DFT results

the product complex of the gas-phase ligand exchange WCl6 + Al(CH3)3 → W(CH3)Cl5 + Al(CH3)2Cl, singlet / r2SCAN-D4//ωB97X-D3(BJ) (remark: not checked against measurements) / ΔH(298 K) relative to separated reactants: -95.6 kJ mol⁻¹
pre-reaction complex of the gas-phase addition MoOF4 + NH3 → Mo(NH2)(OH)F4, singlet / ωB97M-V//ωB97X-D3(BJ) (remark: not checked against measurements) / ΔH(298 K) relative to separated reactants: -53.9 kJ mol⁻¹
reactant complex for gas-phase oxidative addition of H2O to RhCl(PF3) to give RhH(OH)Cl(PF3), triplet / r2SCAN-D4//ωB97X-D3(BJ) (remark: not checked against measurements) / ΔH(298 K) relative to separated reactants: -64.9 kJ mol⁻¹
entrance-channel complex of the gas-phase RhCl(CO)2 + H → Rh(CO)2 + HCl abstraction, doublet / r2SCAN-D4//ωB97X-D3(BJ) (remark: not checked against measurements) / ΔH(298 K) relative to separated reactants: -160.7 kJ mol⁻¹
product complex in the TiBr3 + SiH3Br abstraction channel of the gas-phase TiBr4 + SiH3 reaction, doublet / PBE0-D3(BJ)//ωB97X-D3(BJ) (remark: not checked against measurements) / ΔH(298 K) relative to separated reactants: -126.7 kJ mol⁻¹
TaI4···HI complex in the exit channel of the gas-phase abstraction reaction between TaI5 and atomic hydrogen, doublet / r2SCAN-D4//ωB97X-D3(BJ) (remark: not checked against measurements; strong spin-orbit coupling is left out) / ΔH(298 K) relative to separated reactants: -108.0 kJ mol⁻¹
intermediate in the gas-phase exchange of ligands between ZrCl4 and BH3 to give ZrHCl3 and BH2Cl, singlet, with both the old and the new bonds / ωB97M-V//ωB97X-D3(BJ) (remark: not checked against measurements) / ΔH(298 K) relative to separated reactants: -73.0 kJ mol⁻¹
pre-reactive complex in the gas-phase insertion reaction of SiHCl3 with SiH2 to give SiH3SiCl3, singlet / r2SCAN-D4//ωB97X-D3(BJ) (remark: not checked against measurements) / ΔH(298 K) relative to separated reactants: -37.6 kJ mol⁻¹
the reactant complex of the gas-phase reaction Hf(CH3)2Cp2 + HOSiH2OSiH2OH → Hf(OSiH2OSiH2OH)(CH3)2Cp + CpH, singlet; second reactant: a molecular model of a pair of neighbouring silanols; surface modeled: silica / ωB97M-V//ωB97X-D3(BJ) (remark: not checked against measurements) / ΔH(298 K) relative to separated reactants: -30.6 kJ mol⁻¹
gas-phase WOF4···AlH(CH3)2 adduct formed prior to ligand exchange to WH(O)F3 and Al(CH3)2F, singlet / ωB97M-V//ωB97X-D3(BJ) (remark: not checked against measurements) / ΔH(298 K) relative to separated reactants: -99.4 kJ mol⁻¹
reactant complex (RC) for MoOCl4 + SiF(OSiH3)3 → MoOCl3F + SiCl(OSiH3)3 in the gas phase, singlet; second reactant: a molecular model of a fluoride; surface modeled: silica / PBE0-D3(BJ)//ωB97X-D3(BJ) (remark: not checked against measurements) / ΔH(298 K) relative to separated reactants: -42.4 kJ mol⁻¹
the reactant complex of the gas-phase oxidative addition RuCl2(CO)2 + HCl → RuHCl3(CO)2, singlet / ωB97M-V//ωB97X-D3(BJ) (remark: not checked against measurements) / ΔH(298 K) relative to separated reactants: -66.1 kJ mol⁻¹
complex of TiHF3 with Al(CH3)2F formed when TiF4 and AlH(CH3)2 exchange ligands in the gas phase, singlet / PBE0-D3(BJ)//ωB97X-D3(BJ) (remark: not checked against measurements) / ΔH(298 K) relative to separated reactants: -106.3 kJ mol⁻¹
the product complex of the gas-phase abstraction TiCpCl3 + CH3 → TiCpCl2 + CH3Cl, doublet / PW6B95-D3(BJ)//ωB97X-D3(BJ) (remark: not checked against measurements) / ΔH(298 K) relative to separated reactants: -50.2 kJ mol⁻¹
the reactant complex of the gas-phase reaction Hf(MeCp)2(CH3)2 + Si(O)(OSiH3)2 → Hf(OSi(CH3)(OSiH3)2)(MeCp)2(CH3), singlet; second reactant: a molecular model of a silanone, which is an Si=O; surface modeled: silica / PBE0-D3(BJ)//ωB97X-D3(BJ) (remark: not checked against measurements) / ΔH(298 K) relative to separated reactants: -116.4 kJ mol⁻¹
reactant complex of the gas-phase reaction Ru(EtCp)(dmpd) + Si(OH)4 → Ru(OSi(OH)3)(dmpd) + EtCpH, singlet; second reactant: a molecular model of a silanol, in a model with no Si-H; surface modeled: silica; EtCpH: 1-ethylcyclopentadiene, dmpd: 2,4-dimethylpentadienyl / PBE0-D3(BJ)//ωB97X-D3(BJ) (remark: not checked against measurements) / ΔH(298 K) relative to separated reactants: -37.8 kJ mol⁻¹
the reactant complex of the gas-phase abstraction Pt(MeCp)(CH3)3 + OH → Pt(MeCp)(CH2)(CH3)2 + H2O, doublet / PBE0-D3(BJ)//ωB97X-D3(BJ) (remark: not checked against measurements) / ΔH(298 K) relative to separated reactants: -18.7 kJ mol⁻¹
product complex that precedes separation into WF5 and SiF(OSiH3)3 in the vapor-phase WF6 + Si(OSiH3)3 reaction, doublet; second reactant: a molecular model of an E′ centre, which is a threefold Si with an unpaired electron; surface modeled: silica / PBE0-D3(BJ)//ωB97X-D3(BJ) (ωB97X-V for some structures) (remark: not checked against measurements; strong spin-orbit coupling is left out) / ΔH(298 K) relative to separated reactants: -268.0 kJ mol⁻¹
reactant complex for gas-phase oxidative addition of NH3 to Co(CH2CHCH2)(CO)2 to give CoH(CH2CHCH2)(NH2)(CO)2, singlet / PW6B95-D3(BJ)//ωB97X-D3(BJ) (remark: not checked against measurements) / ΔH(298 K) relative to separated reactants: -27.6 kJ mol⁻¹
reactant complex of the gas-phase insertion Ru(CH3)Cp(CO)2 + SiH2 → Ru(SiH2CH3)Cp(CO)2, singlet / r2SCAN-D4//ωB97X-D3(BJ) (remark: not checked against measurements) / ΔH(298 K) relative to separated reactants: -73.0 kJ mol⁻¹
product complex of the gas-phase reaction Si(CH3)3(NHSi(CH3)3) + Si(OH)(OSiH3)3 → Si(CH3)3(OSi(OSiH3)3) + Si(CH3)3(NH2), singlet; second reactant: a molecular model of a lone silanol; surface modeled: silica / PW6B95-D3(BJ)//ωB97X-D3(BJ) (remark: not checked against measurements) / ΔH(298 K) relative to separated reactants: -95.7 kJ mol⁻¹
pre-reactive complex for the protonolysis reaction CuI + HCOOH → Cu(HCOO) + HI in the gas phase, singlet / PBE0-D3(BJ)//ωB97X-D3(BJ) (remark: not checked against measurements) / ΔH(298 K) relative to separated reactants: -110.8 kJ mol⁻¹
the reactant complex of the gas-phase oxidative addition PtCl2(CO) + H2O → PtH(OH)Cl2(CO), singlet / PW6B95-D3(BJ)//ωB97X-D3(BJ) (remark: not checked against measurements) / ΔH(298 K) relative to separated reactants: -127.3 kJ mol⁻¹
the reactant complex of the gas-phase ligand exchange Cu(iPr-amd) + SiH2Cl2 → CuCl + SiH2ClN(C(CH3)(NCH(CH3)2))(CH(CH3)2), singlet; iPr-amd: N,N'-diisopropylacetamidinate / r2SCAN-D4//ωB97X-D3(BJ) (remark: not checked against measurements) / ΔH(298 K) relative to separated reactants: -131.0 kJ mol⁻¹